Relaxed structures from a DFT study of interstitial O near the interface of amorphous HfO2 on amorphous InGa3Zn2O8

They can include metastable forms and reference structures, such as a clean host or a free molecule. Learned potentials proposed many of the starting structures, and made any amorphous part.

A periodic cell (Ga30Hf40In10O161Zn20, charge -2), relaxed in r2SCAN:
261
Lattice="11 0 0 0 11 0 0 0 25.96" pbc="T T T"
Ga 0.803 4.788 0.235
O 0.552 1.326 0.409
Ga 1.78 9.394 0.562
O 4.207 0.035 0.715
O 4.432 5.806 0.748
O 10.242 5.854 0.945
O 0.368 8.182 0.91
O 3.406 8.493 0.9
O 7.493 2.436 0.996
Zn 4.637 1.939 1.077
In 9.636 2.442 1.103
O 7.834 9.928 1.187
O 7.113 5.738 1.636
O 1.765 5.567 1.664
Zn 7.035 7.978 1.688
Zn 7.374 0.687 1.753
In 9.855 9.752 1.814
O 1.09 10.391 1.985
Zn 5.473 4.642 2.052
Ga 4.479 9.832 2.138
Ga 1.295 1.322 2.152
O 2.983 2.072 2.193
O 0.503 3.099 2.346
Ga 0.482 6.818 2.295
O 8.885 7.746 2.341
In 3.407 6.827 2.449
O 9.43 0.802 2.454
Ga 8.819 5.711 2.53
O 5.489 2.759 2.667
O 9.008 3.839 2.773
Zn 2.494 3.876 2.764
O 5.886 0.015 2.937
O 5.193 8.091 2.868
O 1.715 7.921 3.151
Zn 7.297 3.085 3.271
O 4.052 5.018 3.421
Zn 4.213 1.31 3.632
O 10.528 5.932 3.601
O 3.421 10.293 3.57
Ga 10.904 4.096 3.822
Ga 1.602 9.733 3.759
O 10.251 9.598 3.986
O 1.125 0.756 4.096
O 8.075 6.098 4.292
In 10.045 0.769 4.513
In 9.004 7.959 4.509
Ga 6.708 10.601 4.511
O 1.702 4.317 4.592
Ga 5.384 7.824 4.726
O 7.021 8.839 4.785
O 8.039 0.807 5.012
O 3.41 6.94 4.953
O 10.24 2.911 5.068
O 6.708 3.5 5.11
Ga 3.279 5.078 5.192
O 3.655 2.074 5.273
Ga 7.193 5.169 5.553
O 1.604 9.352 5.618
O 5.832 6.382 5.749
O 5.798 0.286 5.962
In 1.901 1.301 5.99
Zn 5.081 2.988 6.113
Ga 2.731 8.068 6.191
O 4.552 8.697 6.398
O 9.706 7.916 6.481
O 10.791 0.331 6.59
Ga 7.413 1.133 6.745
Zn 10.974 9.343 6.671
Ga 10.445 3.406 6.8
O 3.982 4.543 6.851
Ga 4.71 10.405 7.109
O 1.047 2.662 7.333
O 7.918 5.211 7.284
O 10.515 5.151 7.314
O 3.006 0.05 7.395
Zn 5.637 7.243 7.417
O 6.278 2.348 7.568
O 9.074 2.341 7.584
Ga 9.106 6.621 7.631
O 2 7.444 7.756
O 8.256 10.793 7.829
Ga 9.883 0.661 8.202
O 7.379 7.655 8.249
Zn 0.918 5.873 8.29
O 5.734 10.412 8.628
In 7.673 3.613 8.659
O 0.389 9.8 8.675
Ga 4.175 4.669 8.766
O 4.526 6.662 8.899
Ga 7.418 9.432 8.861
Ga 2.176 10.342 8.883
Zn 1.768 2.647 9.026
Zn 5.442 1.544 9.168
O 3.76 2.869 9.171
O 10.189 6.901 9.226
Ga 2.837 7.393 9.474
O 5.991 4.623 9.579
O 2.358 5.457 9.61
O 3.434 9.187 9.589
O 1.948 0.772 9.976
O 9.898 1.005 10.04
Ga 10.714 8.68 10.017
O 7.168 2.045 10.067
O 8.937 9.323 10.135
In 6.312 6.642 10.18
O 8.857 4.16 10.438
O 6.409 8.836 10.489
O 1.328 7.817 10.624
Ga 9.547 5.869 10.688
Ga 4.85 9.905 10.665
O 4.849 0.728 10.801
O 1.119 3.14 10.759
Ga 8.29 0.924 11
Zn 0.479 0.435 11.125
In 3.305 1.998 11.218
O 8.132 6.85 11.191
Ga 1.835 4.795 11.419
Zn 7.2 3.463 11.516
O 3.533 4.024 11.709
O 10.973 5.327 11.692
Ga 7.943 8.8 11.684
O 5.063 6.688 11.863
O 0.085 9.595 11.862
In 10.249 3.145 12.007
O 7.667 10.675 12.196
O 4.502 9.385 12.384
O 8.325 2.098 12.485
Ga 4.726 5.069 12.537
Ga 1.133 8.032 12.511
O 10.948 1.284 12.79
O 2.114 6.319 12.836
O 2.779 0.918 12.914
O 6.239 4.128 12.947
Zn 5.678 8.069 13.173
O 1.28 3.709 13.319
O 10.583 7.388 13.417
O 7.585 8.24 13.378
Zn 10.385 10.408 13.458
Zn 3.447 10.217 13.652
O 9.697 4.2 13.795
Hf 0.261 5.5 13.884
Hf 7.394 0.791 14.066
Hf 1.518 1.91 14.089
O 2.095 8.619 14.072
O 4.336 5.245 14.393
Zn 8.91 7.402 14.512
O 5.692 2.011 14.686
Hf 3.186 6.924 14.719
O 8.929 10.657 14.693
Hf 5.802 4.01 15.026
O 4.926 7.949 14.953
O 0.605 10.873 15.02
O 8.42 2.11 15.303
O 6.133 10.61 15.258
O 1.69 5.639 15.375
O 2.964 2.36 15.507
O 7.397 5.034 15.563
O 10.113 5.894 15.633
O 3.326 10.55 15.55
O 0.258 2.31 15.658
Hf 9.213 4.01 15.823
Hf 9.94 0.844 16.056
Hf 4.612 0.977 16.133
O 7.96 7.839 16.131
Hf 1.55 9.477 16.187
Hf 6.19 8.852 16.406
O 2.712 7.683 16.591
O 0.02 8.066 16.666
O 5.437 3.919 16.992
Hf 1.83 2.973 17.143
O 10.998 4.101 17.115
Hf 0.729 6.184 17.103
O 10.258 10.339 17.39
O 5.495 7.191 17.526
O 6.002 1.223 17.605
O 8.443 4.228 17.7
Hf 9.173 8.463 17.699
O 9.522 1.792 17.811
Hf 6.884 5.629 17.758
O 7.559 9.71 17.828
O 3.547 1.898 17.909
O 4.997 9.728 17.9
O 2.229 10.044 17.913
O 2.235 4.793 18.018
O 1.087 1.657 18.435
Hf 3.703 8.096 18.432
O 8.281 6.825 18.627
Hf 5.332 2.85 18.808
Hf 10.034 3.618 18.918
O 10.768 5.743 18.907
O 1.673 7.472 18.953
Hf 10.166 0.363 19.169
Hf 6.46 10.938 19.183
Hf 2.723 0.497 19.351
O 6.055 4.811 19.358
O 10.148 8.431 19.498
O 3.864 6.474 19.668
O 6.957 2.115 19.855
Hf 1.808 5.587 19.926
O 4.682 0.922 19.994
O 8.425 10.776 20.032
O 3.316 9.416 20.092
O 0.84 10.747 20.153
O 9.986 2.008 20.292
O 0.741 3.868 20.312
O 8.847 4.514 20.271
Hf 9.488 6.453 20.447
O 4.272 3.415 20.466
Hf 0.999 8.739 20.507
O 6.17 9.71 20.846
O 2.379 1.622 21.152
Hf 4.783 5.328 21.157
O 0.454 6.733 21.245
O 8.008 7.572 21.239
Hf 7.639 3.206 21.412
Hf 0.512 2.294 21.599
O 2.708 5.552 21.728
Hf 8.143 9.516 21.651
Hf 4.418 9.033 21.877
O 10.406 9.312 21.856
Hf 4.265 2.002 22.043
O 6.673 4.911 21.953
O 5.288 7.159 22.031
O 2.334 8.393 22.112
O 9.284 2.855 22.514
O 9.211 5.798 22.515
O 4.314 10.961 22.543
O 6.362 2.187 22.707
O 4.27 3.94 22.928
Hf 7.25 6.658 22.98
Hf 1.662 6.73 23.067
O 0.448 0.912 23.229
O 0.741 3.486 23.181
O 8.755 10.574 23.227
O 7.137 8.706 23.364
Hf 9.823 4.316 23.736
Hf 10.701 10.086 23.665
O 3.207 1.687 24.043
O 0.446 8.169 23.991
O 4.227 8.908 24.012
O 3.104 6.347 24.399
O 0.334 5.76 24.512
O 5.788 5.945 24.495
O 8.01 3.952 24.613
Hf 3.945 10.838 24.596
Hf 1.299 2.103 24.708
O 6.013 0.28 24.79
Hf 7.03 2.146 24.816
Hf 4.076 4.489 24.795
O 8.408 6.708 24.794
Hf 7.611 9.997 25.003
O 1.896 10.344 24.97
O 8.5 0.912 25.275
O 9.64 9.35 25.347
Hf 10.198 7.322 25.361
Hf 4.648 7.46 25.367
O 10.601 3.473 25.512
O 2.295 3.787 25.535
O 5.28 3.073 25.594
Zn 7.277 5.357 25.743
O 6.244 8.459 25.938

A periodic cell (Ga30Hf40In10O161Zn20, charge -1, net moment 1 μB), relaxed in r2SCAN:
261
Lattice="11 0 0 0 11 0 0 0 25.96" pbc="T T T"
O 5.079 3.454 0.038
O 7.706 1.804 0.08
O 6.182 8.454 0.202
Ga 1.67 9.472 0.51
O 4.59 0.047 0.712
O 0.945 2.031 0.697
In 9.624 2.226 0.83
Ga 1.031 4.084 0.835
O 4.325 5.934 0.789
O 0.113 8.456 0.924
O 3.3 8.576 0.866
O 7.971 10.611 0.906
Zn 4.339 2.033 1.04
O 9.763 6.327 1.183
O 1.543 5.777 1.417
Zn 6.593 0.857 1.472
O 7.051 5.59 1.592
Zn 6.85 7.561 1.845
Zn 5.433 4.426 1.899
In 9.759 9.913 1.912
O 1.22 10.467 2.014
Ga 4.414 9.671 2.092
Ga 0.288 6.893 2.197
O 10.062 0.958 2.448
Ga 1.257 1.34 2.369
O 3.11 1.805 2.461
O 5.869 2.441 2.458
O 8.854 3.515 2.47
Ga 8.768 5.353 2.482
In 3.236 6.665 2.458
O 8.436 8.392 2.521
O 0.981 3.415 2.699
O 5.109 7.939 2.852
O 5.846 10.757 3.004
O 1.574 7.85 3.135
Zn 7.432 2.808 3.527
O 4.143 4.881 3.475
Zn 2.893 3.341 3.639
O 10.467 5.911 3.62
O 3.412 10.017 3.631
Zn 4.235 0.829 3.798
Ga 1.512 9.646 3.755
Ga 0.323 4.368 4.14
O 7.989 6.026 4.125
O 10.348 9.636 4.066
O 1.204 0.782 4.231
In 8.987 7.902 4.458
Ga 6.809 10.467 4.503
In 10.124 0.862 4.569
Ga 5.305 7.836 4.708
O 8.052 0.847 4.888
O 3.414 7.047 4.879
O 10.32 3.075 5.047
O 6.977 8.735 4.992
O 1.93 4.512 5.063
O 3.648 2.06 5.194
O 6.689 3.45 5.158
Ga 3.635 5.265 5.342
Ga 7.164 5.152 5.484
O 5.708 6.281 5.673
O 1.614 9.384 5.659
O 5.83 0.253 5.904
In 1.945 1.192 6.117
Zn 5.07 2.895 6.171
Ga 2.735 8.102 6.212
O 9.72 7.846 6.411
O 4.566 8.647 6.462
O 10.797 0.334 6.6
Zn 10.924 9.333 6.609
Ga 7.447 1.112 6.699
Ga 10.475 3.383 6.834
O 4.16 4.5 6.953
Ga 4.804 10.353 7.121
O 7.904 5.211 7.209
O 3.109 0.028 7.442
O 1.052 2.595 7.381
O 10.511 5.112 7.388
Zn 5.701 7.174 7.388
O 9.068 2.31 7.526
O 6.302 2.284 7.567
Ga 9.122 6.599 7.619
O 8.3 10.747 7.74
O 2.07 7.378 7.751
Ga 9.893 0.641 8.207
O 7.415 7.625 8.229
Zn 0.959 5.85 8.291
In 7.692 3.605 8.623
O 0.436 9.778 8.637
O 5.818 10.407 8.626
Ga 7.47 9.408 8.842
Ga 4.24 4.636 8.854
O 4.594 6.626 8.908
Ga 2.221 10.301 8.91
Zn 1.811 2.637 9.058
Zn 5.493 1.495 9.187
O 3.807 2.827 9.197
O 10.221 6.916 9.201
Ga 2.897 7.358 9.478
O 6.058 4.591 9.648
O 2.408 5.43 9.626
O 3.502 9.153 9.58
O 1.992 0.743 9.984
O 9.924 1.002 10.025
O 7.213 2.033 10.04
Ga 10.752 8.681 9.995
O 8.97 9.328 10.101
In 6.355 6.637 10.201
O 8.891 4.16 10.39
O 6.455 8.821 10.484
O 1.374 7.824 10.604
Ga 9.589 5.864 10.654
Ga 4.896 9.869 10.686
O 4.905 0.689 10.824
O 1.141 3.118 10.772
Ga 8.319 0.928 11.003
Zn 0.509 0.443 11.127
In 3.359 1.963 11.231
O 8.186 6.852 11.177
Ga 1.864 4.765 11.441
Zn 7.204 3.481 11.478
O 3.573 4 11.703
O 0.003 5.324 11.672
Ga 7.993 8.796 11.675
O 0.103 9.596 11.839
O 5.085 6.688 11.862
In 10.256 3.15 11.993
O 7.733 10.665 12.197
O 4.538 9.354 12.395
O 8.326 2.115 12.472
Ga 4.748 5.068 12.531
Ga 1.16 8.033 12.488
O 10.948 1.289 12.781
O 2.14 6.311 12.828
O 2.781 0.893 12.907
O 6.276 4.151 12.943
Zn 5.722 8.05 13.193
O 1.299 3.717 13.307
O 10.611 7.401 13.389
O 7.624 8.227 13.366
Zn 10.381 10.404 13.443
Zn 3.466 10.199 13.632
O 9.719 4.211 13.775
Hf 0.274 5.517 13.863
Hf 7.418 0.795 14.065
Hf 1.528 1.913 14.073
O 2.118 8.611 14.055
O 4.342 5.242 14.381
Zn 8.932 7.403 14.521
O 5.726 2.025 14.658
Hf 3.197 6.918 14.714
O 8.945 10.67 14.707
Hf 5.814 4.02 15.01
O 4.937 7.935 14.963
O 0.594 10.864 15.008
O 6.139 10.606 15.237
O 8.448 2.127 15.303
O 3.004 2.401 15.441
O 1.695 5.644 15.37
O 3.335 10.546 15.522
O 7.4 5.053 15.563
O 10.106 5.943 15.595
O 0.315 2.295 15.677
Hf 9.209 4.047 15.796
Hf 9.953 0.86 16.069
Hf 4.603 0.995 16.07
O 7.955 7.867 16.13
Hf 1.564 9.485 16.148
Hf 6.178 8.853 16.414
O 2.709 7.683 16.601
O 0.013 8.105 16.668
O 5.432 3.961 16.987
Hf 1.857 3.053 17.088
O 0.004 4.155 17.053
Hf 0.723 6.223 17.085
O 10.188 10.37 17.42
O 5.506 7.167 17.549
O 5.947 1.204 17.559
O 8.498 4.25 17.681
Hf 9.155 8.493 17.694
O 9.52 1.803 17.837
O 3.519 1.918 17.833
Hf 6.907 5.604 17.768
O 4.964 9.69 17.91
O 7.531 9.722 17.852
O 2.147 10.152 17.859
O 2.205 4.852 18.031
Hf 3.707 8.062 18.438
O 1.078 1.869 18.469
O 8.285 6.844 18.637
Hf 5.289 2.853 18.761
Hf 10.136 3.611 18.881
O 10.787 5.788 18.908
O 1.661 7.543 18.977
Hf 10.015 0.349 19.216
Hf 6.38 10.938 19.175
Hf 2.666 0.566 19.27
O 6.21 4.704 19.393
O 10.113 8.528 19.518
O 6.925 2.094 19.734
O 3.823 6.428 19.665
O 4.623 0.948 19.93
Hf 1.746 5.641 19.954
O 3.25 9.433 20.05
O 0.756 10.819 20.12
O 8.305 10.8 20.105
O 8.907 4.523 20.181
O 9.955 2.028 20.329
O 4.236 3.483 20.413
O 0.721 3.927 20.39
Hf 9.453 6.505 20.44
Hf 0.972 8.816 20.475
O 6.076 9.721 20.853
O 2.383 1.687 21.042
Hf 7.54 3.4 21.134
Hf 4.634 5.363 21.25
O 0.374 6.878 21.266
O 7.982 7.638 21.264
Hf 0.535 2.222 21.549
Hf 8.028 9.58 21.747
O 2.6 5.671 21.798
Hf 4.32 9.08 21.86
Hf 4.19 2.04 21.985
O 6.531 4.931 21.968
O 5.195 7.205 22.03
O 10.101 9.45 22
O 2.234 8.549 22.116
O 6.255 2.164 22.419
O 9.044 5.65 22.382
O 4.254 10.997 22.499
O 8.849 2.784 22.592
O 0.688 0.684 22.933
O 4.204 3.968 22.908
Hf 7.202 6.613 22.944
Hf 1.556 6.919 23.132
O 0.419 3.247 23.278
O 7.06 8.651 23.393
O 8.415 10.948 23.382
Hf 9.725 4.371 23.845
Hf 10.529 10.261 23.801
Hf 7.534 1.788 23.91
O 3.258 1.758 23.972
O 4.208 9 24.057
O 0.077 5.953 24.161
O 0.591 8.478 24.292
O 3.026 6.429 24.417
O 5.725 6.012 24.507
O 6.108 0.327 24.558
Hf 4.034 10.957 24.567
Hf 1.239 1.838 24.667
O 7.913 3.7 24.678
O 8.411 6.381 24.695
Hf 3.915 4.521 24.781
O 10.336 0.9 25.091
O 9.223 9.096 25.078
Hf 7.306 9.759 25.091
O 2.031 10.777 25.207
O 2.197 3.751 25.367
Hf 10.102 7.294 25.356
Hf 4.541 7.463 25.381
Zn 7.113 5.132 25.68
O 10.396 3.926 25.816

A periodic cell (Ga30Hf40In10O161Zn20, net moment 2 μB), relaxed in r2SCAN:
261
Lattice="11 0 0 0 11 0 0 0 25.96" pbc="T T T"
O 5.134 3.452 0.017
O 7.739 1.732 0.1
O 6.185 8.455 0.192
Ga 1.675 9.464 0.53
O 0.805 1.793 0.598
O 4.562 0.056 0.705
Ga 1 4.221 0.79
O 4.324 5.925 0.804
In 9.558 2.338 0.937
O 0.11 8.454 0.912
O 3.307 8.575 0.871
O 7.969 10.579 0.944
Zn 4.327 2.052 1.008
O 9.782 6.293 1.167
O 1.55 5.851 1.401
Zn 6.571 0.853 1.466
O 7.052 5.615 1.598
Zn 6.85 7.587 1.849
Zn 5.442 4.444 1.905
In 9.775 9.924 1.93
O 1.186 10.453 2.024
Ga 4.413 9.675 2.091
Ga 0.272 6.926 2.212
Ga 1.193 1.33 2.365
O 3.044 1.829 2.395
O 10.049 0.986 2.472
O 5.828 2.44 2.461
O 0.875 3.382 2.529
O 8.789 3.557 2.524
Ga 8.753 5.404 2.514
In 3.241 6.688 2.475
O 8.482 8.351 2.504
O 5.108 7.953 2.86
O 5.833 10.766 2.99
O 1.563 7.87 3.147
O 4.157 4.894 3.463
Zn 7.379 2.791 3.567
Zn 2.926 3.336 3.589
O 10.465 5.884 3.593
O 3.4 10.044 3.613
Zn 4.212 0.855 3.755
Ga 1.511 9.661 3.773
Ga 0.301 4.317 4.052
O 10.32 9.664 4.076
O 1.195 0.797 4.228
O 7.989 6.067 4.155
In 8.96 7.953 4.488
Ga 6.78 10.505 4.506
In 10.109 0.855 4.601
Ga 5.301 7.848 4.719
O 8.024 0.891 4.877
O 1.928 4.468 4.926
O 3.396 7.042 4.875
O 10.33 3.062 5.024
O 6.966 8.771 4.978
O 3.65 2.073 5.159
O 6.654 3.485 5.17
Ga 3.612 5.258 5.321
Ga 7.156 5.178 5.502
O 5.698 6.302 5.686
O 1.607 9.39 5.661
O 5.811 0.28 5.905
In 1.946 1.228 6.111
Zn 5.047 2.908 6.183
Ga 2.724 8.103 6.211
O 9.715 7.877 6.423
O 4.553 8.664 6.444
O 10.807 0.355 6.615
Ga 7.429 1.132 6.706
Zn 10.938 9.344 6.654
Ga 10.473 3.413 6.811
O 4.104 4.505 6.939
Ga 4.79 10.367 7.12
O 7.906 5.225 7.216
O 3.098 0.049 7.433
O 1.062 2.646 7.359
O 10.517 5.143 7.354
Zn 5.69 7.198 7.398
O 9.068 2.34 7.514
O 6.292 2.306 7.571
Ga 9.121 6.615 7.62
O 2.058 7.387 7.749
O 8.297 10.772 7.731
Ga 9.88 0.676 8.207
O 7.412 7.643 8.22
Zn 0.945 5.861 8.309
In 7.687 3.622 8.63
O 0.441 9.781 8.642
O 5.818 10.421 8.612
Ga 7.466 9.424 8.835
Ga 4.223 4.649 8.851
O 4.583 6.639 8.905
Ga 2.22 10.319 8.908
Zn 1.796 2.653 9.053
Zn 5.488 1.508 9.188
O 3.797 2.838 9.184
O 10.219 6.92 9.205
Ga 2.889 7.373 9.474
O 6.044 4.606 9.636
O 2.402 5.441 9.624
O 3.501 9.168 9.569
O 1.98 0.76 9.978
O 9.921 1.021 10.026
O 7.208 2.046 10.043
Ga 10.748 8.691 10
O 8.965 9.346 10.094
In 6.349 6.647 10.198
O 8.885 4.17 10.396
O 6.45 8.832 10.475
O 1.374 7.831 10.603
Ga 9.584 5.873 10.663
Ga 4.89 9.876 10.689
O 4.896 0.695 10.815
O 1.143 3.13 10.774
Ga 8.314 0.937 11.001
Zn 0.504 0.45 11.128
In 3.353 1.974 11.221
O 8.181 6.867 11.173
Ga 1.868 4.78 11.44
Zn 7.214 3.487 11.492
O 3.576 4.009 11.694
O -0.001 5.328 11.675
Ga 7.986 8.809 11.667
O 0.1 9.601 11.832
O 5.09 6.691 11.866
In 10.265 3.151 11.993
O 7.722 10.677 12.194
O 4.535 9.353 12.395
O 8.338 2.118 12.474
Ga 4.756 5.067 12.527
Ga 1.166 8.039 12.485
O 10.966 1.295 12.793
O 2.139 6.317 12.821
O 2.802 0.904 12.909
O 6.278 4.149 12.957
Zn 5.726 8.056 13.192
O 1.309 3.727 13.314
O 10.618 7.412 13.391
O 7.626 8.244 13.361
Zn 10.388 10.401 13.443
Zn 3.468 10.205 13.632
O 9.728 4.206 13.78
Hf 0.275 5.523 13.861
Hf 7.431 0.8 14.063
Hf 1.554 1.927 14.07
O 2.127 8.614 14.052
O 4.334 5.24 14.375
Zn 8.946 7.44 14.511
O 5.745 2.026 14.668
Hf 3.204 6.922 14.705
O 8.947 10.669 14.705
Hf 5.792 4.018 15.017
O 4.948 7.935 14.966
O 0.585 10.826 15.007
O 6.147 10.606 15.244
O 8.476 2.131 15.302
O 3.041 2.42 15.443
O 1.698 5.655 15.363
O 3.335 10.551 15.526
O 7.378 5.058 15.578
O 10.103 5.951 15.595
O 0.383 2.238 15.709
Hf 9.184 4.068 15.785
Hf 9.966 0.85 16.068
Hf 4.613 0.99 16.068
O 7.973 7.883 16.126
Hf 1.575 9.476 16.146
Hf 6.191 8.853 16.408
O 2.727 7.681 16.597
O 0.024 8.101 16.679
O 5.435 3.955 17.007
O 0 4.139 17.031
Hf 1.866 3.032 17.091
Hf 0.722 6.212 17.073
O 10.178 10.364 17.429
O 5.519 7.155 17.548
O 5.948 1.189 17.571
O 8.494 4.24 17.687
Hf 9.163 8.486 17.698
O 9.534 1.796 17.838
O 3.519 1.896 17.839
Hf 6.902 5.589 17.782
O 4.974 9.674 17.919
O 7.535 9.711 17.87
O 2.14 10.147 17.87
O 2.205 4.834 18.025
Hf 3.728 8.042 18.425
O 1.083 1.869 18.505
O 8.288 6.836 18.642
Hf 5.29 2.833 18.764
Hf 10.136 3.606 18.864
O 10.796 5.773 18.902
O 1.681 7.518 18.966
Hf 10.026 0.348 19.218
Hf 6.391 10.921 19.181
Hf 2.661 0.555 19.274
O 6.209 4.689 19.422
O 10.132 8.507 19.529
O 6.929 2.076 19.737
O 3.843 6.409 19.661
O 4.621 0.934 19.947
Hf 1.764 5.62 19.938
O 3.257 9.406 20.053
O 0.756 10.802 20.138
O 8.325 10.787 20.125
O 8.916 4.52 20.181
O 9.94 2.031 20.333
O 4.228 3.462 20.414
O 0.721 3.925 20.396
Hf 9.467 6.504 20.428
Hf 1.007 8.79 20.451
O 6.093 9.72 20.878
O 2.376 1.666 21.069
Hf 7.559 3.386 21.122
Hf 4.659 5.338 21.233
O 0.394 6.858 21.259
O 8.005 7.65 21.276
Hf 0.528 2.233 21.534
O 2.624 5.642 21.786
Hf 8.039 9.584 21.771
Hf 4.328 9.056 21.854
Hf 4.201 2.013 21.969
O 6.549 4.91 21.983
O 5.219 7.186 22.026
O 10.119 9.421 22.039
O 2.241 8.522 22.119
O 6.262 2.144 22.413
O 9.056 5.651 22.38
O 4.246 10.971 22.506
O 8.855 2.782 22.61
O 4.211 3.94 22.915
Hf 7.208 6.61 22.933
O 0.644 0.703 22.955
Hf 1.574 6.87 23.11
O 0.445 3.258 23.283
O 7.078 8.655 23.406
O 8.477 10.979 23.451
Hf 9.714 4.369 23.831
Hf 10.623 10.165 23.795
Hf 7.519 1.794 23.921
O 3.279 1.738 23.993
O 4.211 8.96 24.05
O 0.098 5.915 24.177
O 0.612 8.412 24.276
O 3.03 6.379 24.426
O 5.722 5.986 24.513
O 6.11 0.303 24.557
Hf 1.294 1.851 24.616
Hf 4.036 10.908 24.566
O 7.939 3.682 24.716
O 8.416 6.366 24.688
Hf 3.939 4.498 24.78
O 9.264 9.092 25.067
Hf 7.341 9.763 25.096
O 1.994 10.704 25.143
O 10.376 0.91 25.186
Hf 10.111 7.267 25.355
Hf 4.548 7.44 25.39
O 2.239 3.654 25.493
Zn 7.119 5.128 25.69
O 10.412 3.909 25.813
